Calculated properties

Calculations on tetragonal BiTi₂Sc₂Sb in I4mm, #107 with HSE12s yield a DOS near E_F (about ±0.4 eV) of 0.871 states/eV per atom.
Calculations on a neutral Zn-on-Au antisite (8-fold site) in SrAu4Zn6 in P-6m2 (33-atom cell, from the pure elements) with vdW-DF-cx (remark: doubtful: it includes the strain energy of another functional's geometry) yield a defect formation enthalpy ΔH_f of 0.59 eV.
Calculations on the (311) surface plane of cubic InPd₃ in Pm-3m, #221 (4.8 Å thick film) with DFT-PBEsol yield a WF of 4.71 eV.
With DFT (r2SCAN), we obtain for the (100) surface of YAuCuSi2 in I-4m2 (12.1 Å film) a surface energy γ of 1.50 J/m2.
With DFT (r2SCAN), we obtain for a neutral W vacancy defect (v(W)) in rhombohedral ordered W₀.₁₂₅Mo₀.₈₇₅ in R-3m, #166 (32-atom simulation cell, Mo-rich chemical potentials) a defect formation enthalpy ΔH_f of 3.14 eV.
With DFT (LDA), we obtain for a neutral Ti vacancy defect (v(Ti)) in tetragonal CuTiSb in I4/mmm, #139 (30-site supercell) a DOS near E_F (about ±0.4 eV) of 0.557 states/eV per atom.
With OFR2, we obtain for neutral Sb on the Rh site (Sb(Rh)) (site 2 of 2) in orthorhombic Rh₂Sb in Pnma, #62 (24-atom simulation cell, Rh-rich chemical potentials) (remark: doubtful: it includes the strain energy of another functional's geometry) a defect formation enthalpy ΔH_f of 3.62 eV.
With DFT (r2SCAN), we obtain for rhombohedral AuFeSr₂O₆ in R-3, #148 (remark: not the ground state; doubtful: the gap is so narrow that the bands may be crossed or inverted) a calculated band gap E_g of 0.05 eV.
With optB88-vdW, we obtain for orthorhombic Pt₂Nb in Fmmm, #69 a DOS near E_F (about ±0.4 eV) of 0.483 states/eV per atom.
With hybrid DFT (HSE06), we obtain for a Se dopant on a Br site (Se(Br)) (next to 1 Mn) in tetragonal MnRb₂Br₄ in I4/mmm, #139 (1 of 16 replaced) (remark: doubtful: the run may have ended in a false, metastable or unconverged electronic or spin state) a calculated widest band gap in the vicinity of the Fermi level of 2.386 eV and a calculated HOMO-LUMO gap of 1.456 eV.
With DFT-PBEsol, we obtain for a neutral interstitial H atom (Hᵢ) in tetragonal SnGa₄Pd₃La₂ in P-4m2, #115 (30-atom supercell, referenced to the pure elements) a defect formation enthalpy ΔH_f of -0.20 eV.
With DFT (LDA), we obtain for hexagonal MgCsBr₃ in P6₃/mmc, #194 (remark: doubtful: it includes the strain energy of another functional's geometry) a heat of formation of -1.94 eV/atom.
With hybrid DFT (HSE06), we obtain for the (010) surface of SrRuSi2 in P21/m (8.1 Å film) a WF of 3.34 eV.
With hybrid DFT (HSE06), we obtain for a Nb dopant on a Pb site (Nb(Pb)) in scrutinyite (PbO₂) (12.5% Nb substitution) a calculated widest band gap in the vicinity of the Fermi level of 0.734 eV and a calculated HOMO-LUMO gap of 0.000 eV. Experimentally, undoped PbO2 (β, P42/mnm) has an optical gap of 1.7 eV.
With MACE-MPA-0+D3(BJ) (machine-learned potential), we obtain for an atomically thin sheet of monoclinic InSiTe₃ in C2/m, #12 (layer count 1) a cleavage energy of 0.39 J/m2.
With DFT (LDA), we obtain for the (100) surface plane of monoclinic AlNi₄Fe in C2/m, #12 (7.6 Å thick film) (remark: doubtful: it includes the strain energy of another functional's geometry) a surface energy γ of 2.94 J/m2.
Calculations on tetragonal PdCo₂Fe₃ in P4/mmm, #123 with PET-OMat-S (machine-learned potential) yield an incompressibility of 173 GPa.
With r²SCAN+rVV10, we obtain for an In dopant on a Zn site (In(Zn)) in rhombohedral ordered Hg₀.₇₅Zn₀.₂₅Te in R3m, #160 (1 of 4 replaced) (remark: doubtful: it includes the strain energy of another functional's geometry) a substitution energy of 0.59 eV.
With r²SCAN+rVV10, we obtain for Fe substituting for Ni (site 3 of 3) in MoNi5 in Cmmm (1 in 30) a DOS near E_F (about ±0.4 eV) of 0.983 states/eV per atom, a spin polarization near the Fermi level of -10.66 %, a total spin magnetic moment of the cell of 4.573 μ_B and a maximum site-projected spin moment of 2.993 μ_B.
With DFT (LDA), we obtain for a neutral Sn-on-Bi antisite in Au2Ag2SnBi in I4mm (30-atom cell) a DOS near E_F (about ±0.4 eV) of 0.341 states/eV per atom.
Calculations on As substituting for Si in Ti3Si in Cmcm (1 in 8) with OFR2 (remark: doubtful: it includes the strain energy of another functional's geometry) yield a substitution energy of -0.48 eV.
With DFT (r2SCAN), we obtain for a neutral Rh vacancy in PdRh2S4 in I41/amd (28-atom cell, from the pure elements) a defect formation enthalpy ΔH_f of 3.04 eV.
Calculations on the (010) surface plane of monoclinic BiCuO₂ in C2/m, #12 (5.4 Å thick film) with DFT-PBEsol yield a surface energy γ of 0.50 J/m2.
With DFT (r2SCAN), we obtain for orthorhombic TiHfSi in Pnma, #62 a DOS near E_F (about ±0.4 eV) of 0.845 states/eV per atom.
Calculations on a Cr dopant on a Si site (Cr(Si)) in beta-Y₂Si₂O₇ (25% Cr substitution) with r²SCAN+rVV10 yield a total spin magnetic moment of the cell of 2 μ_B and a maximum site-projected spin moment of 1.466 μ_B.
Calculations on the (001) surface of Ru5PdGa6 in Immm (6.4 Å film) with HSE12s (remark: doubtful: it includes the strain energy of another functional's geometry) yield a surface energy γ of 2.13 J/m2.
With r²SCAN+rVV10, we obtain for the (100) surface plane of tetragonal ordered Sr₀.₈Ca₀.₂S in I4/mmm, #139 (4.2 Å thick film) a CBM depth below vacuum of 1.71 eV.
With DFT-PBEsol, we obtain for trigonal ordered Sn₀.₃₁₂₅Ge₀.₃₇₅Si₀.₃₁₂₅ in P3m1, #156 a DOS near E_F (about ±0.4 eV) of 0.139 states/eV per atom.
With DFT (r2SCAN), we obtain for monoclinic Cd₂Mg₂S₃Se in Cm, #8 an electron effective mass of 0.21 m_e.
Calculations on Pt3SSe3Te2 in P1 with DFT-PBEsol yield a DOS near E_F (about ±0.4 eV) of 0.327 states/eV per atom.
With DFT-PBEsol, we obtain for a neutral Si vacancy defect (v(Si)) (8-fold site) in monoclinic Co₆TiSi₅ in P2/m, #10 (48-site supercell) (remark: doubtful) a total spin magnetic moment of the cell of 6.054 μ_B.
With hybrid DFT (HSE06), we obtain for tetragonal Ni₅ZrAs in P4/mmm, #123 a DOS near E_F (about ±0.4 eV) of 0.310 states/eV per atom.